{"formula": "trigonal Cu1 O9 P1 Th5", "sg": "P-3m1", "xc": "DFT-r2SCAN", "volumetric mass density [g/cm3]": 9.56, "decomposition energy ΔEd (compound minus competing phases) [meV atom⁻¹]": 27, "cohesive energy [eV per atom]": 7.57}
{"formula": "tetragonal Ag2 Be1 Si1 Te4", "sg": "I-4", "xc": "DFT-r2SCAN", "volumetric mass density [g/cm3]": 5.64, "decomposition energy ΔEd (compound minus competing phases) [meV atom⁻¹]": -9, "cohesive energy [eV per atom]": 3.11}
{"formula": "monoclinic Ba2 H3 N3 Sr4", "sg": "C2/m", "xc": "r²SCAN+rVV10", "volumetric mass density [g/cm3]": 4.48, "decomposition energy ΔEd (compound minus competing phases) [meV atom⁻¹]": 15, "cohesive energy [eV per atom]": 3.57}
{"formula": "tetragonal Ac2 Cd1 O4", "sg": "I4/mmm", "xc": "DFT-r2SCAN", "volumetric mass density [g/cm3]": 8.78, "decomposition energy ΔEd (compound minus competing phases) [meV atom⁻¹]": 51, "cohesive energy [eV per atom]": 5.66}
{"formula": "Ca2OsH7", "sg": "Fmm2", "xc": "DFT-r2SCAN", "volumetric mass density [g/cm3]": 4.44, "cohesive energy [eV per atom]": 3.32, "density of states at the Fermi level [per eV per atom]": 0.274}
{"formula": "hexagonal Ba2 Cu2 I1", "sg": "P-6m2", "xc": "r²SCAN+rVV10", "volumetric mass density [g/cm3]": 5.50, "decomposition energy ΔEd (compound minus competing phases) [meV atom⁻¹]": -36, "cohesive energy [eV per atom]": 3.51, "density of states at the Fermi level [per eV per atom]": 0.74}
{"formula": "rhombohedral B2 Hg9 O6", "sg": "R-3", "xc": "DFT-PBEsol", "volumetric mass density [g/cm3]": 9.05}
{"formula": "orthorhombic Ga1 I1 Te1", "sg": "Pmn21", "xc": "r²SCAN+rVV10", "volumetric mass density [g/cm3]": 5.15, "decomposition energy ΔEd (compound minus competing phases) [meV atom⁻¹]": -38, "cohesive energy [eV per atom]": 2.82, "experiment": "Ga1 I1 Te1 (phase not stated): density 4.75 g/cm³"}